Computed values

We ran r²SCAN on Mg6S5Te (Cm) and found that its lowest optical phonon at the zone centre (negative if imaginary) is 51.54 cm⁻¹, its mean electronic relative permittivity is 4.033 and its long-wavelength refractive index (mean over directions) is 2.008.
We ran PET-MAD-S 1.6 (machine-learned potential) on In2Te (R-3m) and found that its lowest optical phonon at the zone centre (negative if imaginary) is 46.99 cm⁻¹.
When Ge5Si3 (R3m) is calculated with HSEsol, the lowest optical phonon at the zone centre (negative if imaginary) is 62.75 cm⁻¹.
When HfZrGe2O8 (Cm) is calculated with HSE03, the lowest optical phonon at the zone centre (negative if imaginary) is 92.25 cm⁻¹.
We ran r²SCAN on CuSr2O3 (Immm) ((010) plane strained biaxially by +2%) and found that its lowest optical phonon at the zone centre (negative if imaginary) is 114.9 cm⁻¹.
When AgPt2Ta (I4/mmm) (at the lattice parameters of HfPt2Ag) is calculated with HSEsol, the lowest optical phonon at the zone centre (negative if imaginary) is 101.3 cm⁻¹.
We ran PBEsol on zinc-blende AlSb ((001)-plane biaxial strain: -3.6%, cell clamped out of plane) and found that its lowest optical phonon at the zone centre (negative if imaginary) is 336.4 cm⁻¹.
When Rb3CsTe2 (P-4m2) is calculated with PBEsol, the lowest optical phonon at the zone centre (negative if imaginary) is 42.99 cm⁻¹, the mean electronic relative permittivity is 3.557 and the long-wavelength refractive index (mean over directions) is 1.886.
When Mg4STe3 (Cm) is calculated with r²SCAN, the lowest optical phonon at the zone centre (negative if imaginary) is 45.22 cm⁻¹, the mean electronic relative permittivity is 4.771 and the long-wavelength refractive index (mean over directions) is 2.184.
When SiN2 (Pa-3) (+1.5% uniaxial strain along [110], other dimensions held) is calculated with PBEsol, the lowest optical phonon at the zone centre (negative if imaginary) is 395.4 cm⁻¹, the mean electronic relative permittivity is 5.633 and the long-wavelength refractive index (mean over directions) is 2.373.
When Cd3ZnO4 (Pmmm) is calculated with PBEsol, the lowest optical phonon at the zone centre (negative if imaginary) is -106.6 cm⁻¹.
We ran PET-OMAD-S (machine-learned potential) on chalcopyrite ZnGeAs2 (I-42d) (+1.2% biaxial strain in the (001) plane) and found that its lowest optical phonon at the zone centre (negative if imaginary) is 68.61 cm⁻¹.
When Sn3TiS3Se5 (P3m1) (uniaxially strained by +1.6% along [1-100]) is calculated with rVV10, the lowest optical phonon at the zone centre (negative if imaginary) is 15.33 cm⁻¹.
When InAl5PAs5 (Pmm2) (at 2 GPa) is calculated with r²SCAN, the lowest optical phonon at the zone centre (negative if imaginary) is 54.75 cm⁻¹, the mean lattice thermal conductivity at 300 K is 32.96 W/(m K) and the mean lattice thermal conductivity at 300 K with a single isotope of each element is 33.00 W/(m K).
We ran SevenNet-0 (machine-learned potential) on MnVCs2F6 (Fm-3m) and found that its lowest optical phonon at the zone centre (negative if imaginary) is 79.64 cm⁻¹.
When CdInNO (Pmc21) is calculated with PBEsol+U+D4, the lowest optical phonon at the zone centre (negative if imaginary) is 57.67 cm⁻¹.